{"formula": "CsBaTa2O6F(001) slab", "sg": "P4/mmm", "xc": "r2SCAN meta-GGA", "remark": "may be polar", "surface energy σ [J/m2]": 1.57}
{"formula": "Fe3O2(BO3)", "sg": "P2/m", "xc": "r2SCAN+U", "remark": "the magnetic order is undecided", "total magnetic moment per atom [μ_B/atom]": 0.00}
{"formula": "LiAg5Br6", "sg": "P3m1", "xc": "DD-RSH-CAM with spin-orbit coupling", "offset of the lowest direct gap above the band gap calculated with DD-RSH-CAM [eV]": 0.00}
{"formula": "GdAg8Hg16B7Se32", "sg": "P-4", "xc": "HSE06 hybrid DFT", "calculated smallest valence-to-conduction band separation at the same k-point [eV]": 0.84}
{"formula": "Al3UMo4O20 (aluminum uranium molybdenum oxide)", "sg": "P1", "xc": "r2SCAN+U", "calculated band gap [eV]": 1.09}
{"formula": "Ag4WS5 (silver tungsten sulfide)", "sg": "I-4", "xc": "r2SCAN+rVV10", "total magnetic moment per atom [μ_B/atom]": 0.00}
{"formula": "GdBi30CrSe40S8", "sg": "P1", "xc": "r2SCAN+rVV10", "bulk modulus B [GPa]": 31}
{"formula": "Al4SeS3", "sg": "P63/mmc", "xc": "r2SCAN+rVV10", "density [g cm⁻³]": 2.59, "signed distance to the hull of all other phases (positive above) [meV per atom]": 36, "energy of cohesion [eV atom⁻¹]": 4.32}
{"formula": "Al2Ge5O13", "sg": "C2/c", "case": "gap: G0W0, wavelength: 589, thickness: 500", "xc": "r2SCAN+rVV10 with independent particles and G0W0's gap, at 589 nm", "refractive index n at 589 nm (below the direct band gap)": 1.85, "optical birefringence at λ = 589 nm (provided ħω is below the direct bandgap)": 0.044}
{"formula": "Pb3In2Te3I2", "sg": "Cmcm", "xc": "r2SCAN meta-GGA", "density [g cm⁻³]": 6.71, "signed distance to the hull of all other phases (positive above) [meV per atom]": 77, "energy of cohesion [eV atom⁻¹]": 2.71}
{"formula": "GeO2", "sg": "C2/c", "xc": "r2SCAN meta-GGA", "total magnetic moment per atom [μ_B/atom]": 0.00}
{"formula": "ScNbC2", "sg": "R-3m", "xc": "r2SCAN+rVV10", "shear modulus μ [GPa]": 178, "modulus of elasticity in tension [GPa]": 428}
{"formula": "Al2GeSe", "sg": "R-3m", "xc": "r2SCAN meta-GGA", "density [g cm⁻³]": 3.46, "energy of cohesion [eV atom⁻¹]": 3.66, "DOS at the Fermi level [per eV per atom]": 0.172}
{"formula": "SnSi9 (tin silicide)", "sg": "I-4", "case": "start: r²SCAN", "xc": "GW (G0W0 from r2SCAN)", "calculated band gap [eV]": 1.24}
{"formula": "HgGaO2 (mercury gallium oxide)", "sg": "C2/m", "xc": "r2SCANh", "volume [Å³ per atom]": 13.9}
{"formula": "CsLiB2C14", "sg": "Pmmm", "xc": "r2SCAN meta-GGA", "E_f [eV atom⁻¹]": -0.12}
{"formula": "CoTi2S4 (cobalt titanium sulfide)", "sg": "P-3m1", "xc": "r2SCAN meta-GGA", "total magnetic moment per atom [μ_B/atom]": 0.15}
{"formula": "intermetallic HfTaIr6", "sg": "Fm-3m", "xc": "r2SCAN meta-GGA", "total magnetic moment per atom [μ_B/atom]": 0.00}
{"formula": "Ti3Si2 (titanium silicide)", "sg": "P63mc", "xc": "r2SCAN meta-GGA", "remark": "the magnetic order is undecided", "site magnetic moment (max.) [μ_B]": 0.20, "magnetisation μ0M [T]": 0.00, "absolute spin polarisation at the Fermi level [%]": 0.00, "energy of the lowest non-ferromagnetic order relative to the ferromagnetic state [meV per magnetic atom]": -3}
{"formula": "NiSe (nickel selenide)", "sg": "Cmcm", "xc": "r2SCAN meta-GGA", "total magnetic moment per atom [μ_B/atom]": 0.00}
{"formula": "intermetallic CoPt3Al4(321) slab", "sg": "Im-3m", "xc": "r2SCAN meta-GGA", "surface energy σ [J/m2]": 1.53}
{"formula": "AlWO4 (aluminum tungsten oxide)", "sg": "P21/c", "case": "(102) face", "xc": "r2SCAN+U", "surface energy σ [J/m2]": 1.50}
{"formula": "Mn5O8", "sg": "P4332", "xc": "r2SCAN+U", "calculated smallest valence-to-conduction band separation at the same k-point [eV]": 1.65}
{"formula": "C49 ZrSi2(010) slab", "xc": "the study of adsorption in HSE06 (starting from r2SCAN's structures)", "energy of hydrogen adsorption with the Heyd–Scuseria–Ernzerhof (HSE06) functional [eV]": -0.33, "energy of nitrogen adsorption with the Heyd–Scuseria–Ernzerhof (HSE06) functional [eV]": -0.75, "E_ads(H) − E_ads(N) (HSE06) [eV]": 0.42}